Computed values

When monoclinic Na$_{15}$Sc$_7$Ir$_8$O$_{30}$ in C2/m, monoclinic is calculated with HSE06, the volume is 11.2 Å³ per atom.

We ran r2SCAN on hexagonal Zn$_2$Ti$_3$O$_8$ in P6$_3$mc, hexagonal and found that its density is 4.72 g/cm³, its energy above competing phases is 42 meV/atom and its cohesive energy is 5.84 eV/atom. Experimentally, ZnTi1.5O4 (alloy, spinel, Fd-3m) has a density of 4.52 g/cm³ (X-ray density).

When the (20-1) surface of CuZn23O24 in C2/m is calculated with r2SCAN, the surface energy is 1.01 J/m².

When zircon-type HoAsO$_4$ is calculated with r2SCAN+rVV10, the density is 6.59 g/cm³ and the energy above competing phases is 9 meV/atom.